DFT results

With HSE06 hybrid DFT, we obtain for Sc2AsSb (R-3m) a density of states within about 0.4 eV of the Fermi level of 0.123 states/eV per atom.
Calculations on NbTe2 (niobium(IV) telluride) (P63/mmc) (+2% (0001) biaxial strain) with vdW-DF2 yield a density of states within about 0.4 eV of the Fermi level of 0.711 states/eV per atom.
With optPBE-vdW, we obtain for SrCoPdO6 (P-31m) (uniaxial [0001] strain of +2%) (remark: doubtful: a missing or small moment may come from starting with too little spin, or none) a density of states within about 0.4 eV of the Fermi level of 0.697 states/eV per atom and a spin polarisation near the Fermi level of -21.06 %.
With DFT (PBEsol), we obtain for LaWO4 (C2/c) (+2% (010) biaxial strain) a density of states within about 0.4 eV of the Fermi level of 0.466 states/eV per atom, an energy relative to the unstrained cell of 7.050 meV/atom and a mean in-plane stress, positive in tension of 4.173 GPa.
Calculations on Sr2Ni2SnSi3 (Cm) (-1.5% uniaxial strain along [100]) with HSE06 hybrid DFT yield a density of states within about 0.4 eV of the Fermi level of 0.316 states/eV per atom, an energy relative to the unstrained cell of 1.564 meV/atom and a uniaxial stress, positive in tension of -1.692 GPa.
With DFT (PBEsol), we obtain for MoMnAs (P-43m) a density of states within about 0.4 eV of the Fermi level of 0.470 states/eV per atom.
Calculations on ScAg2O4 (I41/a) (+1% (001) biaxial strain) with r2SCAN meta-GGA (remark: doubtful: the average over energy may be far from the value at the Fermi level itself, and can even change the other way) yield a density of states within about 0.4 eV of the Fermi level of 0.507 states/eV per atom.
With rVV10, we obtain for TiVMn2S8 (P-1) (P-1 configuration, 33% heteroatomic pairs) (remark: doubtful) a density of states within about 0.4 eV of the Fermi level of 0.416 states/eV per atom, a spin polarisation near the Fermi level of -38.38 %, a largest spin moment on one atom of 2.672 μB and an energy relative to the P-1 order with 67% unlike pairs of -9.921 meV/atom.